DFT results

According to r2SCAN meta-GGA, a (001)-oriented surface of TiCaF₆ (Fm-3m, #225) (8.2 Å film) has a conduction band minimum below the vacuum level of 4.65 eV.

At the HSE06 hybrid DFT level, the neutral gold vacancy (V(Au)) (site 2 of 2) in ZnAgAu₆Sr₂ (C2/m, #12) (30-atom cell, from the pure elements) (remark: doubtful: it includes the strain energy of another functional's geometry) shows a formation energy E_f of 0.87 eV.

At the r²SCAN+SOC level, the (11-20) surface of LiLuTe2 (R-3m) (14.7 Å film) (remark: doubtful: it includes the strain energy of another functional's geometry) shows a surface energy σ of 0.64 J/m^2.

According to mBEEF, Pb₅SSe₃Te (Cm, #8) (remark: doubtful) has a hole conductivity effective mass (directional harmonic mean) of 0.138 mₑ.

At the PBEsol+SOC level, fluorite NpO₂ shows a maximum spin magnetic moment on a single atom of 2.743 μ_B and a largest single-atom μ_orb (magnitude) of 2.398 μ_B.

At the DFT (PBEsol) level, a substitutional lanthanum impurity at the titanium site (La(Ti)) in LT-PtTiGe (1 in 8) shows a theoretical largest energy gap near the Fermi level of 0.715 eV and a theoretical E_gap (HOMO-LUMO) of 0.000 eV.

According to BEEF-vdW, the (110) surface of Sn4BiTe5 (I4/m) (14.1 Å film) (remark: doubtful: it includes the strain energy of another functional's geometry) has a surface energy σ of 0.28 J/m^2.

According to DFT (PBEsol), Zn₃Sc₄Si (R-3m, #166) has a lowest ω_opt(Γ) (< 0 if imaginary) of 94.68 cm^-1.